First-principles data

second saddle point along the reaction coordinate for Si–O cleavage by OH⁻ in water (SiO2 modeled as a Si(OH)3-OSiH3 cluster), no further explicit waters, etchant at 1 mol/L, associative path; at this point: Si-O breaks; B3LYP-D4/C-PCM; length of the Si–O bond to the leaving group 2.323 Å; imag. freq. (abs. value) 185 cm⁻¹